DFT results

| Compound | Symmetry | Case | Theory | Remark | Elastic Debye temperature θ_D [K] |
|---|---|---|---|---|---|
| BaSrCuO2Br | R3m | 1 + 1 superlattice | MACE-MPA-0+D3(BJ) (machine-learned potential) | - | 210.9 |
| FePtB2 | Pmc21 | - | PET-OMat-S (machine-learned potential) | - | 358.7 |
| CuAu-ordered GaP0.5As0.5 | P-4m2 | - | PBEsol+D3(BJ) | - | 374.1 |
| AlInGa2SbAs3 | R3m | 1 + 1 superlattice | SevenNet-0+D3(BJ) (machine-learned potential) | - | 215.7 |
| PdFe2 | I4/mmm | - | MACE-MPA-0 (machine-learned potential) | - | 333.6 |
| Cd2ZnSe2Te | Imm2 | - | Stillinger-Weber (force field) | - | 240.4 |
| Si3CSn2 | Cm | - | MACE-MPA-0 (machine-learned potential) | - | 290.1 |
| GaBiSb2Se6 | P1 | 1 + 1 superlattice | MACE-MPA-0 (machine-learned potential) | - | 110.6 |
| ZrMoGe2Si2 | Amm2 | - | PET-OMAD-S (machine-learned potential) | - | 469.7 |
| HfSn3Se4S4 | R3m | 1 + 1 superlattice | MACE-MPA-0 (machine-learned potential) | - | 219.6 |
| Cu2OS | P-4m2 | - | MACE-MPA-0 (machine-learned potential) | - | 225.8 |
| Co2Ni2Si3Ge | Pm | - | MACE-MPA-0 (machine-learned potential) | - | 507.8 |
| MnFeC2O6 | R-3 | 1 + 1 superlattice | CHGNet 0.3.0 (machine-learned potential) | not the ground state | 376.1 |
| FeCoPtNi | Pmmm | - | PET-OMat-S (machine-learned potential) | - | 400.4 |
| K2SnGeSb2 | P3m1 | 1 + 1 superlattice | DFT (LDA) | - | 200.2 |
| Sb3AlP4 | Pmm2 | - | MACE-MPA-0 (machine-learned potential) | - | 238.1 |
| AlGaNP | Pm | 1 + 1 superlattice | PET-MAD-S 1.6 (machine-learned potential) | - | 547.0 |
| LiAgTa2O6 | R32 | 1 + 1 superlattice | MACE-MPA-0 (machine-learned potential) | - | 460.9 |
| Sn6SiGe | P-4m2 | 1 + 1 superlattice | DFT-PBEsol | - | 229.6 |
| In2AlGaO6 | P-6m2 | 1 + 1 superlattice | MACE-MPA-0+D3(BJ) (machine-learned potential) | - | 529.3 |
| Al4P2AsSb | I-4 | - | GFN1-xTB (tight binding) | - | 358.6 |
| FeMnPdNi | Pmmm | - | MACE-MPA-0 (machine-learned potential) | - | 407.6 |
| HfZrNbNiSi4 | Pm | 1 + 1 superlattice | PET-OMat-S (machine-learned potential) | - | 397.4 |